Computed values

O at an interstitial site near the interface between (001)-oriented bixbyite In2O3 and an amorphous Al2O3 overlayer, 0.0 Å into the amorphous Al2O3 from interface 2, bonded to 2 Al + 1 O at charge +2, bonded to 4 In at charge -2 | r²SCAN (remark: one site in one model; one charge is only metastable; its depth differs with its charge; the same calculation in HSE06 missed its lab check) | transition level above valence band of bixbyite In2O3 (0/-1): 2.13 eV
HfZrO4 (space group Pc), Al on Hf's site next to Y on Hf's site, polar orthorhombic phase, Hf and Zr in alternate (001) planes, charge -1, spin 1/2, about C1 symmetry, nucleus: O with 1 Zr at 2.06 Å, 1 Hf at 2.10 Å and 1 Y at 2.14 Å, 2.92 Å from the atom with the most spin | HSE (remark: this charge is never the stable one) | net p spin on the atom (in its PAW sphere): 0.017 electrons
wurtzite AlN, complex of substitutional Ge on the Al site and substitutional Sc on the Al site, charge 0, spin 1/2, about C1 symmetry, nucleus: Sc with 4 N at 2.05 to 2.10 Å, part of the defect, 2.86 Å from the atom with the most spin | r²SCAN on HSE06 geometries (remark: this charge is never the stable one) | net spin on the atom (in its Voronoi cell): 0.195 electrons
zinc-blende AlAs, complex of substitutional O on the As site and an Al vacancy, charge -2, C3v symmetry, local vibrational mode: the highest of 4, 2-fold degenerate | r²SCAN | harmonic wavenumber: 465 cm-1 | harmonic wavenumber (64-site cell, one k-point): 465 cm-1 | harmonic wavenumber (¹⁸O in place of ¹⁶O at the defect's O): 445 cm-1
Al3Zr (space group I4/mmm), freestanding 0.94-nm-diameter nanowire oriented along the [100] direction, D0₂₃-type, 16 atoms per period along the axis, Al12Zr4 | PBEsol on rescaled r²SCAN geometries (remark: its moments gain little, and may vanish with more k-points) | largest atomic magnetic moment: 0.07 μB | lowest atomic magnetic moment (negative if opposed to the largest): 0.00 μB | net sum of the atomic magnetic moments (per 16-atom cell): 0.22 μB
4H-SiC (space group P63mc), Zn on Si's site, on the hexagonal site of Si, net spin 3 μB at charge +1 and 2 μB at charge 0 | DD-r²SCAN (remark: the spin is unsure; such values missed their lab check) | relaxation energy (charge +1, from the geometry of charge 0): 0.31 eV | Huang Rhys factor (charge +1, from the geometry of charge 0): 5.9 | effective phonon energy (charge +1, along the +1/0 configuration coordinate): 42 meV | relaxation energy (charge 0, from the geometry of charge +1): 0.34 eV | Huang Rhys factor (charge 0, from the geometry of charge +1): 6.2 | effective phonon energy (charge 0, along the +1/0 configuration coordinate): 46 meV
a shorted capacitor of polar (Pca21) ZrO2 (001) between Mo(110) electrodes, 8 cation planes thick, bcc Mo strained to fit the film, abrupt single-domain model, polarization counted from cubic fluorite, with 1/2 F added for each outermost cation at its top interface, polarized toward the top interface | PBEsol on r²SCAN+rVV10 geometries (remark: not checked against measurements) | shift of the top interface's electron barrier from the stoichiometric interface's: 0.15 eV
HfO2 (space group Pca21), complex of substitutional Al on the Hf site and substitutional Y on the Hf site, charge -1, spin 1/2, about C1 symmetry, nucleus: Hf with 7 O at 2.06 to 2.22 Å, 3.58 Å from the atom with the most spin | PBEsol on HSE06 geometries (remark: this charge is never the stable one; the electron may be partly the host's own) | net spin on the atom (in its Voronoi cell): -0.001 electrons
β-Ga2O3 (space group C2/m), Os on Ga's site, on the Ga site with 6 O neighbours at a mean 2.00 Å, net spin 3 μB at charge +2 and 2 μB at charge +1 | DD-r²SCAN (remark: such barriers missed their lab check, and real ones can be far lower) | Marcus capture barrier (electron capture at charge +2): 1.19 eV
polar Pca2₁ ZrO2 with cation-site fractions of 3.12% Si and 3.12% Ti, 0 GPa, one Zr30SiTiO64 quasirandom supercell, spatially uniform +P to −P switching, cross-plane oxygen motion through Pbcm | r²SCAN+rVV10 (remark: the polar phase is strongly distorted) | volume per cation site (at the transition state): 32.98 Å³ | calculated band gap (at the transition state): 3.55 eV
the aqueous conversion of [Ba(C2O4)(OH)(H2O)6]⁻ (dodecahedral, singlet, ligand bound by 1 carboxyl O) to [Ba(C2O4)(OH)(H2O)4]⁻ (pentagonal bipyramidal, singlet, ligand bound by 2 carboxyl O), balanced by liquid water; ligand, in any protonation state: oxalate | ωB97M-V/SMD//B3LYP-D4 with 12 explicit outer waters and a learned potential's vibrations (remark: not checked against measurements; unsure by about 10 kJ/mol) | standard Gibbs energy change at 25 °C: 8.0 kJ/mol
m-ZrO2, interstitial N, Δμ_i = 0 for all elements, relative to the elemental phases | HSE (remark: a lower state may be missing; not checked against measurements) | formation energy with Fermi level at valence band top (charge +2): -0.11 eV
conversion of adsorbed Al(C2H5)3Cl and adsorbed NiCl into adsorbed Al(C2H5)2Cl and adsorbed Ni(C2H5)Cl on Al-terminated Ni2Al3(10-11) | r²SCAN+rVV10//rev-vdW-DF2 (remark: this method puts whole depositions too far uphill) | reaction energy (each species adsorbed separately): -0.38 eV
Ru2Al3 (space group I4/mmm), freestanding 0.92-nm-diameter nanowire oriented along the [100] direction, 15 atoms per unit cell, composition Al9Ru6 | r²SCAN (remark: this method missed its lab check on elements' work functions) | work function: 4.24 eV
beta-Si3N4 (space group P63/m), substitutional Se on the N site, charge +2, spin 1/2, on the N site with 3 Si at a mean 1.73 Å, about C3h symmetry, nucleus: N with 3 Si at 1.78 Å, 2.75 Å from the atom with the most spin, mean of 2 alike | r²SCAN on HSE06 geometries (remark: in a test radical the isotropic part was over 25% off the all-electron value) | isotropic ¹⁴N hyperfine coupling a: 23.3 MHz | axial ¹⁴N hyperfine coupling b (A∥ = a + 2b): 10.3 MHz
Ge(100)-(2×1) slab fully Cl-capped at the dimers, one Cl per dimer atom, etch step (*Ge)GeCl3 + Br(g) → *Ge• + GeBrCl3(g) (Br• breaking the last Ge-Ge back bond; once the site has reacted with 2 Cl2), in-plane supercell area: 1.28 nm2 | r²SCAN+rVV10 (remark: includes the strain of a crowded layer) | Ge-Br distance at the transition state (a bond that the reaction forms): 2.96 Å | Ge-Ge distance at the transition state (a bond that the reaction breaks): 2.66 Å | lower bound on the transition state's imaginary frequency: 148 cm-1